r²SCAN+rVV10 run on amorphous SiO2 with 4.1 OH/nm², band of the antisymmetric Si-C stretch of CH3 bonded to Si (mixed with the skeletal bend at Si bonded to two C and two O; rock of CH3 bonded to Si; one mode per cell) at the reacting site after the step O-H* + SiMe3(OEt) → O-SiMe2(OEt)* + CH4, 1.5 nm² surface cell (remark: one small patch, and a learned potential made the glass; the product may have lower forms) finished: mean length of the stretching bonds = 1.845 Å, Cartesian force constant between the bond's two atoms (along the bond) = 16.3 eV/Å², share of the named motion in the band = 53 %